Computed values

We ran transition-state theory on optB88-vdW//r2SCAN+rVV10 on the reaction MoOCl4 → MoCl4* + O* at a full inhibitor layer of butanethiol (bound by BuSH → C4H9S* + ½ H2; 5.9 per nm²) on bare molybdenum(110) (cell footprint 1.54 nm², gas pressure set to 10 Pa) (remark: not checked against measurements; each molecule is taken to wait as the bound ion; from a constrained structure, not a true saddle; the adsorbed precursor is ionized, so this holds only at about one per cell; the inhibitors move aside, over an unknown barrier; the top may be a constrained point on the way into the layer; with estimated vibrations) and found that its E$_a$(from adsorbed state, 400 °C) in the Arrhenius rate law is 1.52 eV, its lg(k/s⁻¹) for the reaction starting from the adsorbed state, 400 °C is 0.8 and its log₁₀ of the forward reaction rate per surface site (s⁻¹) at 400 °C, back reaction ignored is 0.5. When a Zn atom (bonded to 5 O; 3.96 Å from the defect) at interstitial H (charge -1; as H on metal; nearest metals Ga at 1.8 Å, In at 2.0 Å, In at 2.7 Å, In at 3.0 Å and Ga at 3.0 Å) in amorphous InGaZnO_x (In/Ga/Zn molar ratio 2/2/1) is calculated with HSE06 on r2SCAN geometries (remark: such values missed their lab check; a learned potential made the glass; usually not the lowest form at this charge; the sign means little, as η is near 1), the C_Q(⁶⁷Zn) is -10.0 MHz. When interstitial H atom in the vicinity of the a-HfO$_2$/a-InGaZn$_4$O$_7$ interface (1.6 Å inside a-InGaZn$_4$O$_7$ from interface 2, coordinated by 1 O (q = +1) or by 1 Hf and 2 Zn (q = -1)) is calculated with HSE06 (remark: one site in one model; its depth differs with its charge), the total spin magnetization in charge state -1 is 0.00 Bohr magnetons, the distance from the H atom to its nearest bonded neighbor, Zn, in the -1 charge state is 1.751 Å and the IAO charge of the H atom, charge state -1 is -0.48 e. When the gas-phase dissociation Bi(OMe)3⁻ → Bi(OMe)2⁻ + OCH3 is calculated with ωB97M-V//ωB97X-D3(BJ) (remark: not checked against measurements), the E$_{diss}$ at 0 K is 1.91 eV. When cobalt at the coincidence-lattice interface between the (001) faces of Cu and TiN (areal solute density 1/0.83 nm⁻², commensurate 13:9 surface cells, θ = 33.7°, ε(TiN) = 1.5%, 1.5%) is calculated with RPBE (remark: the same calculation in r2SCAN missed its lab check; an idealized interface, with no sites tried inside the TiN), the change in ideal work of separation per segregant atom, Rice-Wang thermodynamic model, segregant on the TiN fracture surface (negative if embrittling) is 2.37 eV. When a Ga atom (with a share of the trapped electrons; neighbours O at 1.89 and 1.95 Å; H at 1.62 Å; nearest metal In at 2.61 Å; 1.59 Å from the defect) at an O vacancy holding one H (charge -1; as H on metal; the missing O was bonded to 1 In, 1 Ga and 1 Zn; nearest metals In at 1.5 Å, Ga at 1.6 Å, Ga at 2.6 Å, Ga at 3.5 Å and Ga at 3.6 Å) in InGaZnO$_4$ in the amorphous state is calculated with LAK on r2SCAN geometries (remark: such values missed their lab check; a learned potential made the glass; the structure isn't a minimum in HSE06; metals trap two of the electrons, and in HSE06 such forms are almost never as stable as charge +1), the quadrupole interaction constant C_Q of the ⁷¹Ga nucleus is -24.7 MHz and the EFG asymmetry parameter η is 0.77. When the reaction CuCl* + Zn* → ZnCl* + Cu* on Cu(111) is calculated with harmonic transition-state theory on rev-vdW-DF2 (remark: this method missed its lab check on barriers; the saddle is only one stage's, and another may be higher; DFT didn't follow the whole path), the lg(k$_{rev}$/s⁻¹) at 300 °C, site-normalised, unit coverages is 11.9. We ran r2SCAN+rVV10 on the etch step (*O)2SiF2 + CHF3(g) → (*O)SiF3 + *OCHF2 (CHF3 breaking the Si-O back bond; once the site has reacted with 1 HF) on F/α-cristobalite SiO$_2$(101) at a coverage of 4.9 nm⁻² (cell area 1.63 nm²) and found that its Si-F distance at the transition state (a bond that the reaction forms) is 1.67 Å, its O-C distance at the transition state (a bond that the reaction forms) is 2.36 Å, its fluorine–carbon separation in the transition state for the bond that breaks is 2.40 Å and its silicon–oxygen separation in the transition state for the bond that breaks is 1.72 Å.